1. Pt5PdCu4(110) [P4/mmm], 5.8 Å slab: EAM (force field) E_surf 2.4 J m-2
2. Hg2ZnTe3 [I-4m2], substitutional Bi on the Te site (BiTe) (next to 4 Hg), 1/15 substitution: LDA (remark: doubtful: it includes the strain energy of another functional's geometry) ΔE_sub 1.2 eV
3. AlNbO4 (aluminium niobate) [C2/c], (110) slab, 8.6 Å slab: HSE06 E_surf 1.5 J m-2
4. beta-Ti3Au [Pm-3n], As substituting for Au, 1 in 8: OFR2 electronic DOS in a window of about ±0.4 eV centered on the Fermi energy 1.023 states/eV per atom
5. SrCuInS3 [Cmcm], N substituting for S (6-fold site), 1 in 18: r2SCAN calculated largest energy gap near the Fermi level 0.829 eV, calculated occupied-unoccupied gap 0.000 eV
6. Pd4AuAl [C2/m], neutral H in an interstitial position (H_i), 36-atom supercell, referenced to the pure elements: r²SCAN-L (remark: doubtful: it includes the strain energy of another functional's geometry) energy of formation 0.3 eV
7. HfS3 (hafnium trisulfide) [P2_1/m], substitutional Ce on the Hf site (CeHf), 1/12 substitution: MACE-MPA-0+D3(BJ) (machine-learned potential) ΔE_sub 0.0 eV
8. Ba5SbP2 [Fmmm], substitutional Te on the P site (TeP), 1/8 substitution: r²SCAN+SOC (remark: doubtful: it includes the strain energy of another functional's geometry) ΔE_sub -0.4 eV